Simulation summary

compound & space group & case & theory & remark & sole stable charge state [e] \\
\hline
monoclinic As$_2$Se$_3$ & - & Li interstitial & r2SCAN+rVV10 with HSE06 band edges & the carriers may be the host's own; a lower state may be missing; a further charge may be stable & 1 \\
AlIn$_3$As$_4$ & P$\bar{4}$3m & substitutional Bi impurity at the As site, ordered alloy & r2SCAN+rVV10 with HSE06 band edges & - & 0.00 \\
Ge4Se3S & P-1 & Cd on Ge's site, an ordered alloy, on the 2i site with 1 S + 2 Se neighbours at a mean 2.53 Å & r2SCAN+rVV10 with HSE06 band edges & a further charge may be stable & 0.00 \\
AlInP$_2$ & P$\bar{4}$m2 & substitutional Gd impurity at the Al site & DD-RSH-CAM & - & 0.00 \\
BiSbTe$_3$ & P2/m & substitutional P impurity at the Bi site, ordered alloy & r2SCAN+rVV10 with HSE06 band edges & this method missed its lab check & 0.00 \\
rutile TiO$_2$ & - & substitutional Ge impurity at the Ti site & HSE06 hybrid DFT & a further charge may be stable & 0.00 \\
stibnite (Sb$_2$S$_3$) & - & Na interstitial & r2SCAN+rVV10 with HSE06 band edges & the carriers may be the host's own; a lower state may be missing; a further charge may be stable & 1 \\